DFT (r2SCAN) gives gallium tantalate (C2/m, #12) a magnetic moment per atom of 0.00 μB/atom. DFT (r2SCAN) predicts that Sr3Si6O9N4 (P3, #143) has a magnetic moment per atom of 0.00 μB/atom.